r2SCAN gives Ti₃Po₂O₁₀ (#15) a compression modulus of 144 GPa.
r2SCAN gives Zn₄SeS₃ (#121) a compression modulus of 75 GPa.
r2SCAN predicts that the Pr-Y-Ga compound Pr₆YGa (#123) has a compression modulus of 36 GPa.
r2SCAN+U gives the iron gallium fluoride FeGaF₆ (#148) a compression modulus of 34 GPa.
r2SCAN+rVV10 gives the cesium iron telluride CsFe₃Te₃ (#147) a compression modulus of 23 GPa.
r2SCAN gives the scandium selenide Sc₃Se₄ (#12) a compression modulus of 59 GPa.
r2SCAN+rVV10 predicts that RbBiO2 (C2/c) has a compression modulus of 32 GPa.
r2SCAN gives the strontium platinum antimonide Sr₄PtSb₂ (#122) a compression modulus of 35 GPa.
r2SCAN predicts that double perovskite HfMgLa₂O₆ has a compression modulus of 151 GPa.
r2SCAN gives 6H-RuBaO₃ (#194) a compression modulus of 146 GPa.
r2SCAN gives the magnesium zinc oxide MgZnO₂ (#166) a compression modulus of 179 GPa.
r2SCAN+rVV10 predicts that La₂Ca₂TeSe₃ (#166) has a compression modulus of 59 GPa.
r2SCAN gives the scandium titanium nitride ScTi₄N₅ (#12) a compression modulus of 275 GPa.
r2SCAN predicts that the indium molybdenum oxide In₆MoO₁₂ (#148) has a compression modulus of 172 GPa.
r2SCAN gives thorite (ThSiO₄) a compression modulus of 177 GPa.
r2SCAN+rVV10 gives the lead bismuth selenide PbBi₂Se₄ (#166) (spin-unpolarized) a compression modulus of 37 GPa.